Simulation summary

AuIn2 [Fm-3m], +2% uniaxial strain along [110] / PET-MAD-S 1.6 (machine-learned potential) / energy relative to the unstrained structure: 1.177 meV atom⁻¹ / uniaxial stress (tension positive): 0.828 GPa
CdCl2-type CdBr2 [R-3m], under biaxial strain of -1.2% in the (0001) plane / rev-vdW-DF2 / energy relative to the unstrained structure: 1.847 meV atom⁻¹ / average in-plane stress (tensile positive): -0.719 GPa
SiSn [P63mc], under biaxial strain of +0.75% in the (0001) plane / DFT-PBEsol / energy relative to the unstrained structure: 1.328 meV atom⁻¹ / average in-plane stress (tensile positive): 0.995 GPa
B2 AlIr [Pm-3m], -1.5% biaxial strain parallel to (001), zero out-of-plane strain / PET-OMat-S (machine-learned potential) / energy relative to the unstrained structure: 10.07 meV atom⁻¹ / average in-plane stress (tensile positive): -8.143 GPa
AlB2N2P [P3m1], -3% biaxial strain in the (0001) plane / BLYP / energy relative to the unstrained structure: 26.00 meV atom⁻¹ / average in-plane stress (tensile positive): -14.31 GPa
MgZnO2 [P3m1], -1.5% biaxial strain in the (0001) plane / rigid-ion Morse (force field) / energy relative to the unstrained structure: 2.742 meV atom⁻¹ / average in-plane stress (tensile positive): -2.582 GPa
purple plague (Al2Au), under biaxial strain of -1% in the (001) plane / SevenNet-l3i5 (machine-learned potential) / energy relative to the unstrained structure: 0.915 meV atom⁻¹ / average in-plane stress (tensile positive): -0.787 GPa
alpha-Mg, under biaxial strain of +1.5% in the (10-10) plane / PET-OMAD-S (machine-learned potential) / energy relative to the unstrained structure: 2.010 meV atom⁻¹ / average in-plane stress (tensile positive): 0.945 GPa
antifluorite Li2Se, under biaxial strain of -1% in the (111) plane / DFT-PBEsol / energy relative to the unstrained structure: 1.102 meV atom⁻¹ / average in-plane stress (tensile positive): -0.861 GPa
cuprite (Cu2O), uniaxial strain ∥ [001]: +0.5% / rigid-ion Morse (force field) / energy relative to the unstrained structure: -0.012 meV atom⁻¹ / uniaxial stress (tension positive): -0.062 GPa
cubic BAs [F-43m], uniaxial strain ∥ [110]: -2.25% / DFT (r2SCAN) / energy relative to the unstrained structure: 7.375 meV atom⁻¹ / uniaxial stress (tension positive): -7.728 GPa
MgGeN2 [R3m], under biaxial strain of +2.4% in the (0001) plane / DFT-PBE / energy relative to the unstrained structure: 12.57 meV atom⁻¹ / average in-plane stress (tensile positive): 6.732 GPa
gallium aluminum nitride GaAl2N3 [I4/mmm], -2.25% biaxial strain parallel to (100), zero out-of-plane strain / DFT-PBE / energy relative to the unstrained structure: 19.64 meV atom⁻¹ / average in-plane stress (tensile positive): -16.20 GPa
Al3P2Sb [I-4m2], under biaxial strain of -0.8% in the (001) plane / DFT-PBEsol / energy relative to the unstrained structure: 1.030 meV atom⁻¹ / average in-plane stress (tensile positive): -0.875 GPa
zinc-blende SiGe [F-43m], under biaxial strain of -0.5% in the (001) plane / CHGNet 0.3.0 (machine-learned potential) / energy relative to the unstrained structure: 0.074 meV atom⁻¹ / average in-plane stress (tensile positive): -0.177 GPa
wurtzite ZnO, under biaxial strain of +1.2% in the (0001) plane / PET-MAD-S 1.6 (machine-learned potential) / energy relative to the unstrained structure: 2.336 meV atom⁻¹ / average in-plane stress (tensile positive): 2.621 GPa
sphalerite (ZnS), uniaxial strain ∥ [111]: +0.75% / Stillinger-Weber (force field) / energy relative to the unstrained structure: 0.224 meV atom⁻¹ / uniaxial stress (tension positive): 0.357 GPa
B3N2As [I-4m2], -3% strain along [100], no Poisson relaxation / PET-MAD-S 1.6+D3(BJ) (machine-learned potential) / energy relative to the unstrained structure: 10.51 meV atom⁻¹ / uniaxial stress (tension positive): -14.14 GPa
magnesium oxide MgO [Fm-3m], -1.5% biaxial strain parallel to (001), zero out-of-plane strain / DFT-PBEsol / energy relative to the unstrained structure: 5.355 meV atom⁻¹ / average in-plane stress (tensile positive): -6.314 GPa
Al3BN2P2 [P-4m2], uniaxial strain ∥ [001]: +0.8% / DFT (LDA) / energy relative to the unstrained structure: 0.347 meV atom⁻¹ / uniaxial stress (tension positive): 1.148 GPa
rhombohedral GeTe, -3% strain along [1-100], no Poisson relaxation / SevenNet-l3i5 (machine-learned potential) / energy relative to the unstrained structure: 5.949 meV atom⁻¹ / uniaxial stress (tension positive): -2.308 GPa
zinc-blende GaP [F-43m], -3% biaxial strain in the (111) plane, other dimensions held / DFT-PBEsol / energy relative to the unstrained structure: 26.22 meV atom⁻¹
ferroelectric NaNO2, under biaxial strain of -1% in the (010) plane / DFT (r2SCAN) / energy relative to the unstrained structure: 0.721 meV atom⁻¹ / average in-plane stress (tensile positive): -0.601 GPa
zinc-blende GaAs [F-43m], +2.25% shear strain between [110] and [001] / bond-order (force field) / energy relative to the unstrained structure: 1.719 meV atom⁻¹ / τ_shear: 1.077 GPa
CuAu-ordered AlGaAs2 [P-4m2], +2.4% biaxial strain parallel to (110), zero out-of-plane strain / RPBE / energy relative to the unstrained structure: 11.83 meV atom⁻¹ / average in-plane stress (tensile positive): 3.011 GPa
scandium indium nitride ScInN2 [P3m1], -3% biaxial strain parallel to (0001), zero out-of-plane strain / DFT (LDA) / energy relative to the unstrained structure: 31.62 meV atom⁻¹ / average in-plane stress (tensile positive): -12.36 GPa
BN [F-43m], uniaxial strain ∥ [110]: -1.2% / PET-OMat-S (machine-learned potential) / energy relative to the unstrained structure: 2.551 meV atom⁻¹ / uniaxial stress (tension positive): -11.05 GPa
ceria (CeO2), under biaxial strain of +1.5% in the (001) plane / WC / energy relative to the unstrained structure: 6.924 meV atom⁻¹ / average in-plane stress (tensile positive): 5.732 GPa / directionally averaged hole effective mass (harmonic mean): 1.459 m_e
indium aluminum nitride InAlN2 [P3m1], under biaxial strain of -3.6% in the (10-10) plane / DFT-PBE / energy relative to the unstrained structure: 33.59 meV atom⁻¹ / average in-plane stress (tensile positive): -11.45 GPa
wurtzite BeO [P63mc], -1.5% biaxial strain parallel to (0001), zero out-of-plane strain / DFT-PBE / energy relative to the unstrained structure: 6.155 meV atom⁻¹ / average in-plane stress (tensile positive): -8.766 GPa
Al2InP2As [I-4m2], +3% biaxial strain parallel to (001), zero out-of-plane strain / GFN1-xTB (tight binding) / energy relative to the unstrained structure: 18.31 meV atom⁻¹ / average in-plane stress (tensile positive): 3.991 GPa
C [Fd-3m], +0.8% biaxial strain in the (001) plane / PET-OMAD-S (machine-learned potential) / energy relative to the unstrained structure: 2.277 meV atom⁻¹ / average in-plane stress (tensile positive): 8.168 GPa